r2SCAN+rVV10 run on hexagonal V4InGaC2 [P-6m2] finished: computed Eg = 0.00 eV
vdW-DF2 run on monoclinic La8AgGa2(010) [C2/m], 7.7 Å slab finished: mean density of states in a window of roughly ±0.2 eV centred on EF = 1.324 states/eV per atom
r2SCAN+SOC run on triclinic Pb6S2Se3Te [P-1], neutral Pb monovacancy (V_Pb) (next to 2 S, 3 Se and 1 Te), 36-atom supercell, elemental reference states (remark: doubtful: it includes the strain energy of another functional's geometry) finished: formation energy = 1.99 eV
DFT-PBEsol run on tetragonal Ti4MoIr3(100) [I4/mmm], 8.8 Å slab finished: mean density of states in a window of roughly ±0.2 eV centred on EF = 0.721 states/eV per atom